Simulation summary

bare (100) facet of NiO, etch step CF3I(g) → CF3 (near the surface, with no covalent bond to it) + I (on 2 Ni) (CF3I breaking its C-I bond), in-plane supercell area: 1.38 nm2 by r2SCAN+rVV10 (remark: no Hubbard U; the product is barely a minimum) => zero-point energy correction to the reaction energy, from separated reactants to product -0.01 eV
AlN(0001), with three F for every four top Al atoms, Zr atom (bonded to 4 Cl, and to 2 F of the surface) of intact adsorbed ZrCl4, coverage 1.00 per nm² by HSE06 ΔSCF on r2SCAN+rVV10 geometries (remark: not checked against measurements; the slab has an unscreened polarization field; a bond of the surface opens; less sure for a transition metal in a compound) => Zr 3d5/2 CLS relative to Zr coordinated to 4 Cl in an isolated ZrCl4 molecule -0.09 eV
InP (F-43m) with Tl on 6.25% of the In sites (1.2×10²¹ cm⁻³), periodic array of neutral dopants, at the undoped r2SCAN+rVV10 lattice, no spin-orbit coupling by r2SCAN (remark: not checked against measurements) => dopant scattering strength for electrons 0.81 eV from the band edge at scattering vector 1.07 Å⁻¹, as rms matrix element times cell volume 61 eV Å³
bare GaAs(110), C atom (bonded to 3 H and Si; one of 2 alike) of intact adsorbed SiMe2(NMe2)2, coverage 0.74 per nm² by r2SCAN+rVV10 => interatomic distance between bonded C and H atoms 1.09 angstrom, interatomic distance between bonded C and Si atoms 1.86 angstrom, vertical position with respect to the top non-H surface atom prior to adsorption 3.4 angstrom
amorphous In-Ga-Zn oxide (In:Ga:Zn = 4:2:3), H atom (neighbours Zn at 1.68 Å (which has 3 O), Zn at 1.70 Å (3 O); nearest O at 2.69 and 2.73 Å) at an O vacancy holding one H (charge 0; as H on metal; the missing O was bonded to 1 In, 1 Ga and 2 Zn; nearest metals Zn at 1.8 Å, Ga at 1.9 Å, Zn at 2.1 Å, In at 2.6 Å and Zn at 3.3 Å) by HSE06 on r2SCAN geometries (remark: a learned potential made the glass; it may ionize in a larger cell; this form is never the stable one in HSE06) => s-orbital spin population in the atom's PAW sphere 0.023 electrons
reaction MoCp(CO)2(NO)* → MoCp(CO)(NO)* + CO* on Mo(110) precovered with 9.1 CO per nm², periodic surface cell of 1.75 square nanometres by r2SCAN+rVV10//rev-vdW-DF2 (remark: the same calculation in rev-vdW-DF2 missed its lab check on clean surfaces' barriers; an adsorbed state may be short-lived; the barrier may be too high, as the path starts above the reactants' lowest state) => forward barrier Ea,fwd, referenced to the adsorbed reactant 1.43 eV
2H-WSe2 [P63/mmc], O on Se's site next to interstitial H, 2H polytype, at the measured lattice, charge +1, C3v symmetry, local vibrational mode: the 2nd highest of 4, a bend or wag of H across its bond to O, 2-fold degenerate by r2SCAN => harmonic frequency ω 798 cm-1, wavenumber ν̃ in the harmonic approximation for ²H on the defect's H site 607 cm-1, harmonic wavenumber after ¹⁶O → ¹⁸O isotopic substitution of the defect's oxygen 793 cm-1
diamond cubic Si [Fd-3m], Ga on Si's site next to Te on Si's site, charge 0, spin 1/2, about C3v symmetry, nucleus: Si with 4 Si at 2.36 Å, 4.48 Å from the atom with the most spin, mean of 3 alike, the lower in isotropic coupling's size of 2 such by HSE06 (remark: the cell is far too small for this state; sensitive to the k-mesh) => ∫(ρ↑ − ρ↓) dV over the atom's Voronoi cell 0.002 electrons, s-orbital spin population in the atom's PAW sphere 0.001 electrons
the reaction RuCl2(CO)3* + Al* → RuCl(CO)3* + AlCl* on Ru(0001) by harmonic transition-state theory on optB88-vdW//rev-vdW-DF2 (remark: the same calculation in rev-vdW-DF2 missed its lab check on barriers; a ligand is bound by another atom than usual) => log10 kb (s⁻¹ per site, unit coverages) at 300 °C 2.5
amorphous Ga-Zn-O with Ga:Zn = 2:1, O atom (bonded to 2 Ga and 1 Zn at 1.85 to 2.02 Å), non-defective cell, melt-quench realization 6 by r2SCAN with semicore states (remark: such values missed their lab check; a learned potential made the glass) => C_Q(¹⁷O) 5.31 MHz
amorphous In-Ga-Zn oxide (In:Ga:Zn = 3:1:1), O atom (bonded to 1 In and 1 Ga; 2.86 Å from the defect) at an O vacancy (charge +2; the missing O was bonded to 4 In; nearest metals In at 2.2 Å, In at 2.5 Å, In at 2.6 Å, In at 2.7 Å and In at 3.1 Å) by HSE06 on r2SCAN geometries (remark: such values missed their lab check; a learned potential made the glass) => C_Q(¹⁷O) 5.20 MHz
C-type (bixbyite) In2O3(111) without adsorbates, C atom (bonded to O and 2 C, and to O of the surface) of intact adsorbed hexafluoroacetylacetone (enol), surface concentration Γ = 0.56 nm⁻² by r2SCAN ΔSCF on r2SCAN+rVV10 geometries (remark: its lab check passed, but had no case like this) => C 1s binding energy (referenced to the vacuum level of the adsorbate-free surface, calibrated to one measured line) 293.58 eV
elementary step *CH3CH(CH3)OH → *CH3CH(CH3)O + *H on Rh(111) in the presence of 1.9 adsorbed MeCp per nm², periodic surface cell of 1.57 square nanometres by optB88-vdW//rev-vdW-DF2 (remark: the same calculation in rev-vdW-DF2 missed its lab check on clean surfaces' barriers; any barrier to entering the layer is left out) => transition-state level on the energy profile, with the gas-phase reactant as zero -0.20 eV
zincblende InP, Mg_In-P_In pair, q = +1 by r2SCAN (remark: such values missed their lab check, which had only other elements; one k-point can split like atoms by about 0.3 eV) => initial-state shift in P 2p core-electron binding energy (ΔCEBE) from its perfect-crystal value, for a single atom 1.3 Å from the defect center 0.78 eV, initial-state shift in P 2p core-electron binding energy (ΔCEBE) from its perfect-crystal value, for a single atom 2.1 Å from the defect center 3.36 eV, initial-state P 2p core-level binding-energy shift relative to the perfect crystal, averaged over 2 atoms 3.0 Å from the defect center 1.10 eV, initial-state P 2p core-level binding-energy shift relative to the perfect crystal, averaged over 2 atoms 3.3 Å from the defect center -0.29 eV, initial-state In 3d core-level binding-energy shift relative to the perfect crystal, averaged over 2 atoms 3.5 Å from the defect center 0.36 eV, initial-state In 3d core-level binding-energy shift relative to the perfect crystal, averaged over 2 atoms 3.6 Å from the defect center 0.42 eV
fluorine-terminated α-phase Al2O3(1-102), terminal F 8.2 nm⁻², bridging F 8.2 nm⁻², etch step *AlF + *O + HF(g) + H2O(g) → *AlF-F + *O-H + H2O(g), where F is shared with Al (HF splitting its H-F bond over AlF and O, with H2O as the proton's relay), at a site with one Al that starts bonded to O at 1.83, O at 1.85, O at 1.88, O at 1.94, O at 2.00 and F at 1.93 Å, 1.22 nm² cell by HSE06-D3(BJ)//r2SCAN+rVV10 (remark: the surface is metastable, as it has a lower form) => computed electronic band gap of the thin slab prior to the step, with surface states included 7.52 eV, E_HOMO − E_vac of the slab before reaction -12.47 eV, vacuum-aligned LUMO level of the starting slab -4.95 eV
a free-standing (001) film of 6 cation layers cut from tetragonal (P42/nmc) ZrO2, indexed on a 3.6 × 3.6 × 5.2 Å cell, with 1 × (O added as a peroxide) on each face per 26 Å² cell by r2SCAN+rVV10 (remark: not checked against measurements; the bare film is only metastable) => oxygen adsorption energy E_ads per adatom in the peroxo configuration, with respect to the clean film and O2 (exothermic if negative) -0.078 eV, ionization energy shift with respect to the bare film (referenced to the bulk band edge, average of both faces) 0.07 eV